Calculated properties

r2SCAN+rVV10 predicts that monoclinic ordered Hf0.5Ti0.5NCl [P21/m] (gap: HSE06, wavelength: 450, thickness: 500) has a theoretical Kane energy of the transition across the least direct gap of 1.15 eV.